DFT results

TlZrTe₂ (P3m1, trigonal) by DFT-r2SCAN -> volume 33.4 Å³ per atom
Ti₂CuCd (P4mm, tetragonal) by DFT-r2SCAN -> volume 16.4 Å³ per atom